{"formula": "zinc monoxide", "case": "F(O) defect, defects of charge +1, no scattering by free electrons or holes, mean over crystal directions", "xc": "r²SCAN + T-matrix and Boltzmann transport", "remark": "this method missed its lab check on dopants that give free carriers; the defect's scattering is probably a little low", "defect density threshold for 10% suppression of κph at room temperature [cm⁻³]": 5.2e+19, "defect density threshold for 50% suppression of κph at room temperature [cm⁻³]": 8.3e+20}
{"formula": "elementary step TiI4* + AlCl2* → AlCl2I* + TiI3* on Al-terminated Al3Ti(110)", "xc": "rev-vdW-DF2", "remark": "this method puts whole depositions too far uphill", "ΔE of reaction with adsorbates at infinite separation [eV]": -0.16}
{"formula": "the gas-phase reaction InH2(SiH3) → InH(SiH3) + H", "xc": "CCSD(T)//PBE0-D3(BJ)", "remark": "not checked against measurements", "reaction enthalpy for bond cleavage at 298 K [kJ/mol]": 294.0}
{"formula": "NH2/H-terminated GaN(10-10) (one NH2 per surface Ga, one H per surface N)", "case": "etch step *Ga + *NH2 + HBr(g) → *Ga-Br + NH3(g) (HBr turning NH2 into NH3), 0.99 nm² slab model", "xc": "rev-vdW-DF2//r²SCAN+rVV10", "remark": "not checked against measurements", "energy of reaction for infinitely separated reactants and products [eV]": -1.01, "energy of reaction for the most favourable site examined, with reactants and products at infinite separation [eV]": -1.16}